compound  symmetry  system  method  calculated band-gap energy [eV]  expt.
SrTa2O6  C2/m  -  HSE06  5.71  SrTa2O6 (phase not stated): band gap = 4.4 eV (powder)
Ba<sub>2</sub>Au<sub>2</sub>Zn  Immm  using the Ba<sub>2</sub>Rh<sub>2</sub>Zn cell parameters  LDA  0.00  -
ordered Cs<sub>0.5</sub>K<sub>0.5</sub>BeBr<sub>3</sub>  Cm  (100) in-plane biaxial strain of -0.75%  HSE06  5.62  -
chalcopyrite ZnSnSb<sub>2</sub>  -  -  HISS  0.91  band gap = 0.4 eV (chalcopyrite)
Hf<sub>2</sub>VAu  P4/mmm  -  HSE12s  0.00  -
Pb<sub>3</sub>Hg<sub>3</sub>Se<sub>5</sub>Te  P3m1  -  HSE12s  0.00  -
Cs<sub>2</sub>K<sub>2</sub>BeAs<sub>2</sub>  R-3m  -  r²SCAN+D3(BJ)  1.18  -
AlSiCN  P3m1  at 8 GPa  evGW0@r²SCAN  4.90  -
GaSBr  C2/m  using the AlSBr cell parameters  HSE06+D3  3.56  -
Sc<sub>2</sub>InAl<sub>3</sub>N<sub>6</sub>  P-3m1  -  PBEsol  1.12  -
ordered CsNa<sub>0.5</sub>Li<sub>0.5</sub>Te  P-4m2  -  r²SCAN+D3(BJ)  2.72  -
GaAl<sub>3</sub>P<sub>3</sub>N  Pmm2  -  WC  0.87  -
Ta<sub>5</sub>Ru  C2/m  [010] axis strained uniaxially by -3%  PBEsol+DMFT  0.00  -
Zr4GeC2P  P-6m2  -  HISS  0.00  -
ordered Cd<sub>0.75</sub>Zn<sub>0.25</sub>Se<sub>0.75</sub>Te<sub>0.25</sub>  Cm  uniaxial [100] strain of +1.5%, laterally clamped  HSE06  1.25  -
PdPt<sub>3</sub>Te<sub>4</sub>  C2/m  -  PBEsol  0.00  -
LaCr<sub>2</sub>Si<sub>2</sub>C  P4/mmm  uniaxial [001] strain of +1%, laterally clamped  PBEsol  0.00  -
β-SrCN<sub>2</sub>  -  -  AM05  3.39  -
ZrSeH<sub>2</sub>  R3m  -  TASK  0.84  -
ordered K<sub>0.25</sub>Na<sub>0.25</sub>Li<sub>0.5</sub>BeP  C2/m  -  HSE06  1.97  -
Li3Sb  Pm-3n  -  HSE06  0.92  Li3Sb (hexagonal, P63/mmc): band gap = 1.0 eV (n-type)
LaIrH<sub>6</sub>  R-3m  (11-20) in-plane biaxial strain of +2.4%  HSE06  3.31  -
LiSrAs  P4/nmm  -  GAM  0.74  -
Mg<sub>3</sub>HfTi<sub>2</sub>N<sub>6</sub>  C2/m  -  HSE06  1.52  -
SnPb2CGe2  I-4m2  +1.8% shear strain between [001] and [110]  HSE06  0.00  -
Ga3Al2N4P  Cm  -2% biaxial strain in the (010) plane  HSE06  1.71  -
Cd3HgS3Te  Pc  -  PBEsol  0.53  -
ZnInF<sub>5</sub>  C2/c  -  LDA  2.96  -
Mo2W5  R-3m  on the lattice of Ti2W5  HSE06  0.00  -
BaMnWO6  P312  +2% uniaxial strain along [11-20], other dimensions held  HSE06  3.64  -
NiCuSn<sub>4</sub>  P4/mmm  +3.6% shear deformation between [110] and [001]  HSE12s  0.00  -
SnCl<sub>3</sub>Br  Pmn2<sub>1</sub>  -  HSE06+D3  4.49  -